amorphous In-Ga-Zn oxide (In:Ga:Zn = 1:3:6), defect-free, quenched sample 1 by HSE06 ΔSCF on r²SCAN geometries (remark: such values missed their lab check; a learned potential made the glass) → Δ[E_B(O 1s) − E_B(In 3d)] (mean binding energies, relative to crystalline In₂O₃) 0.01 eV, change in the average O 1s − Ga 2p binding energy difference relative to crystalline β-Ga₂O₃ -0.27 eV, Δ[E_B(O 1s) − E_B(Zn 2p)] (mean binding energies, relative to crystalline ZnO) -0.22 eV